Computed values

formula & space group & system & method & remark & computed band gap E$_{g}$ [eV] & expt. \\
\hline
cubic BaPdZn$_{3}$ & Pm-3m, no. 221 & - & HSE06 hybrid DFT & - & 0.00 & - \\
hexagonal AlB$_{2}$ & P6/mmm, no. 191 & - & AM05 & - & 0.00 & - \\
hexagonal Y$_{3}$Au$_{2}$Mg$_{3}$ & P-62m, no. 189 & in the unit cell of Y$_{3}$Au$_{2}$Ag$_{3}$ & r2SCAN meta-GGA & - & 0.00 & - \\
monoclinic Cd$_{4}$AtI$_{7}$ & Cm, no. 8 & - & HSE06 hybrid DFT & - & 2.87 & - \\
hcp Al & - & at a pressure of 5 GPa & rSCAN & - & 0.00 & Al (Fm-3m) at ambient pressure: band gap 0 eV (a metal, no gap) \\
monoclinic RuPd$_{2}$NiSi$_{4}$ & Pm, no. 6 & - & N12-SX & - & 0.00 & - \\
trigonal Al$_{4}$NPAs$_{2}$ & P3m1, no. 156 & in the unit cell of Ga$_{4}$NPAs$_{2}$ & r2SCAN meta-GGA & - & 0.18 & - \\
monoclinic Ga$_{2}$TeSe$_{4}$ & C2/m, no. 12 & - & DD-RSH-CAM & - & 2.01 & - \\
Au2ZnO4 & Fd-3m & - & HSE12s & doubtful: a missing or small moment may come from starting with too little spin, or none & 0.00 & - \\
ZnGa2GeO6 & P-6m2 & on the lattice of ZnIn2GeO6 & DFT (PBEsol) & - & 0.00 & - \\
trigonal SrRuTeO$_{6}$ & P312, no. 149 & biaxially strained by -2.25% in the (0001) plane & DFT-LDA & - & 0.00 & - \\
SrAg4Zn & P-6m2 & +1% biaxial strain in the (0001) plane & r2SCAN meta-GGA & - & 0.00 & - \\